First-principles data

W substituting for Cr in Hf2CrSi2 (P4/mbm) (1 in 6) was studied in HSE06, where its substitutional energy equals -1.30 eV.
Within PBEsol, Yb substituting for Lu in zircon-type LuVO4 (I41/amd) (1 in 6) (remark: doubtful: the cell isn't fully relaxed) is found to have a substitutional energy of 1.63 eV.
Arsenic replacing sulfur (As_S) in rubidium gold zinc sulfide (RbAuZnS2) (C2/m, No. 12) (1 in 12) was studied in r2SCAN, where its substitutional energy equals 2.25 eV.
Within r2SCAN, Cu substituting for Fe in SrFe2In3 (Cmcm) (1 in 8) (remark: not the ground state) is found to have a substitutional energy of -0.59 eV.
Within LDA, iridium replacing antimony (Ir_Sb) in Sb2SnTe4 (R-3m, No. 166) (1 in 8) (remark: doubtful: it includes the strain energy of another functional's geometry) is found to have a substitutional energy of 0.54 eV.
Within OFR2, palladium replacing silicon (Pd_Si) in A15 trichromium silicide (1 in 8) is found to have a substitutional energy of 2.36 eV.
Within optB88-vdW, rhenium replacing copper (Re_Cu) in delafossite copper aluminum oxide (R-3m, No. 166) (1 in 16) (remark: doubtful: it includes the strain energy of another functional's geometry) is found to have a substitutional energy of 3.52 eV.
Within r2SCAN+D4, copper replacing cadmium (Cu_Cd) in cadmium zinc selenide (Cd3Zn4Se7) (R3, No. 146) (1 in 6) (remark: doubtful: it includes the strain energy of another functional's geometry) is found to have a substitutional energy of 1.70 eV.
Be substituting for Pt in half-Heusler TiPtGe (F-43m) (1 in 8) was studied in r2SCAN, where its substitutional energy equals 3.88 eV.
Ge substituting for Ga in TiCoPdGa (I-4m2) (1 in 8) was studied in BEEF-vdW (remark: doubtful: it includes the strain energy of another functional's geometry), where its substitutional energy equals 0.33 eV.
Indium replacing gold (In_Au) in Cr-Pd-Au compound CrPd9Au2 (P4/mmm, No. 123) (1 in 4) was studied in AM05 (remark: not the ground state; doubtful: it includes the strain energy of another functional's geometry), where its substitutional energy equals -1.60 eV.
Within PET-OMat-S+D3(BJ) (machine-learned potential), iodine replacing sulfur (I_S) (next to 4 Cd) in ordered Cd0.75Hg0.25S (P-4m2, No. 115) (1 in 16) is found to have a substitutional energy of 0.41 eV.
Selenium replacing antimony (Se_Sb) (site 3 of 3) in ordered Ga0.8Al0.2Sb (F222, No. 22) (1 in 15) was studied in PBEsol (remark: doubtful), where its substitutional energy equals -0.50 eV.
Within r2SCAN, zirconium replacing yttrium (Zr_Y) in Y-Ta-Pt compound Y2TaPt9 (P4/mmm, No. 123) (1 in 4) is found to have a substitutional energy of -0.08 eV.
Within HSE06, chlorine replacing selenium (Cl_Se) (3-fold site) in cesium barium cadmium selenide (Cs2BaCd2Se4) (C2/m, No. 12) (1 in 12) is found to have a substitutional energy of 0.40 eV.
Selenium replacing sulfur (Se_S) (site 2 of 3) in arsenic pentasulfide (As2S5) (C2/c, No. 15) (1 in 20) was studied in HSE06+D3(BJ) (remark: doubtful: it includes the strain energy of another functional's geometry), where its substitutional energy equals 0.15 eV.
Within r2SCAN+SOC, hafnium replacing strontium (Hf_Sr) in Ba-Sr-In compound Ba3Sr2In4 (P-3m1, No. 164) (1 in 8) (remark: doubtful: it includes the strain energy of another functional's geometry) is found to have a substitutional energy of 1.85 eV.
Within optB88-vdW, indium replacing aluminum (In_Al) (5-fold site) in La-Cu-Ga-Al compound La2CuGa4Al3 (C222, No. 21) (1 in 9) (remark: doubtful: it includes the strain energy of another functional's geometry) is found to have a substitutional energy of 0.56 eV.
Selenium replacing oxygen (Se_O) in cubic rhenium trioxide (Pm-3m, No. 221) (1 in 24) was studied in PBEsol (remark: doubtful), where its substitutional energy equals 4.57 eV.
Within MACE-MPA-0 (machine-learned potential), cadmium replacing gallium (Cd_Ga) (site 2 of 3) in indium gallium aluminum antimonide (In4Ga3AlSb8) (Cm, No. 8) (1 in 6) is found to have a substitutional energy of 0.18 eV.
Ru substituting for Mo in beta-MoB2 (R-3m) (1 in 8) was studied in MACE-MPA-0 (machine-learned potential), where its substitutional energy equals 0.89 eV.
Within LDA, K substituting for Ag in Cs2AgBiCl6 double perovskite (Fm-3m) (1 in 4) (remark: doubtful) is found to have a substitutional energy of -3.14 eV.
Manganese replacing copper (Mn_Cu) in Ti-Ru-Cu compound Ti3Ru2Cu (P4/mmm, No. 123) (1 in 4) was studied in HSE06, where its substitutional energy equals 0.69 eV.
Gallium replacing cadmium (Ga_Cd) in Cd2SSe3Zn2 (Amm2, No. 38) (1 in 8) was studied in PBEsol, where its substitutional energy equals 0.85 eV.
Within HSE06+D3(BJ), bromine replacing sulfur (Br_S) (site 1 of 7) in Hf2S7SeZr2 (P3m1, No. 156) (1 in 28) is found to have a substitutional energy of 0.35 eV.
Platinum replacing nickel (Pt_Ni) in manganese nickel nitride (MnNiN2) (I-42d, No. 122) (1 in 8) was studied in rev-vdW-DF2 (remark: doubtful: it includes the strain energy of another functional's geometry), where its substitutional energy equals 1.52 eV.
Rhodium replacing iridium (Rh_Ir) in Sr-Ca-La-Ir compound SrCa2LaIr (P2/m, No. 10) (1 in 6) was studied in BEEF-vdW (remark: doubtful: it includes the strain energy of another functional's geometry), where its substitutional energy equals 0.02 eV.
Antimony replacing tin (Sb_Sn) (site 2 of 2) in strontium tin oxide (Sr9Sn3O2) (P-3m1, No. 164) (1 in 6) was studied in vdW-DF2 (remark: doubtful: it includes the strain energy of another functional's geometry), where its substitutional energy equals -0.36 eV.
Within PET-OMat-S (machine-learned potential), antimony replacing scandium (Sb_Sc) (8-fold site) in scandium germanide (Sc5Ge3) (P63/mcm, No. 193) (1 in 20) is found to have a substitutional energy of 2.09 eV.
Within PBEsol, Rh substituting for Ti in Ti3Ni4 (R-3) (1 in 12) is found to have a substitutional energy of 0.35 eV.
Within PET-MAD-S 1.6 (machine-learned potential), tellurium replacing iodine (Te_I) in lanthanum tin iodide (La5Sn3I) (P63/mcm, No. 193) (1 in 4) is found to have a substitutional energy of -0.53 eV.
Within PET-OMat-S (machine-learned potential), cobalt replacing iridium (Co_Ir) in Sr-Ca-Ir compound Sr2CaIr (Pnma, No. 62) (1 in 8) is found to have a substitutional energy of 1.76 eV.